DFT results

* MgZn$_{7}$O$_{8}$ in P3m1, P$_{O}$ (site 7 of 8), on 1 of 24 sublattice sites: DFT-PBEsol lattice constant a 3.252 Å, lattice constant c 21.08 Å, mean distance from the doped site to its 4 nearest neighbours 2.258 Å, change in volume per atom 2.346 %
* silicon carbide (SiC) in P3m1, N$_{C}$ (site 1 of 5), on 1 of 20 sublattice sites: DFT-PBE lattice constant a 3.097 Å, lattice constant c 12.64 Å, mean distance from the doped site to its 4 nearest neighbours 1.936 Å, change in volume per atom -0.508 %
* Zn$_{2}$SSe in R3m, Sb$_{S}$, on 1 of 7 sublattice sites: DFT-PBEsol lattice constant a 3.940 Å, lattice constant c 19.06 Å, mean distance from the doped site to its 4 nearest neighbours 2.572 Å, change in volume per atom 2.774 %
* iron mononitride (FeN) in I-4m2, Se$_{N}$, doped with 6.25% selenium and biaxially strained by +2.4% in the (001) plane: DFT-PBEsol lattice constant a 3.032 Å, lattice constant c 4.158 Å, mean distance from the doped site to its 4 nearest neighbours 2.258 Å, change in volume per atom 2.770 %
* Pb$_{2}$Ge$_{5}$Si$_{5}$ in P3m1, Sb$_{Pb}$ (site 2 of 2), on 1 of 6 sublattice sites: DFT-PBEsol lattice constant a 4.066 Å, lattice constant c 20.20 Å, mean distance from the doped site to its 3 nearest neighbours 2.540 Å, change in volume per atom -0.026 %
* ZrTiO4 in Pmn21, V substituting for Ti, 1 in 4: DFT-PBE lattice constant a 3.946 Å, lattice constant b 6.309 Å, lattice constant c 9.222 Å, mean distance from the doped site to its 5 nearest neighbours 1.900 Å, change in volume per atom -0.661 %
* In$_{2}$NAs in P-4m2: DFT-PBEsol lattice constant a 3.894 Å, lattice constant c 5.557 Å
* YNbMo4 in F-43m: DFT-PBEsol lattice constant a 7.537 Å